DFT results

MACE-MPA-0 (machine-learned potential) gives HfTiPd (space group P4/nmm) a volume per atom of 17.8 Å3/atom.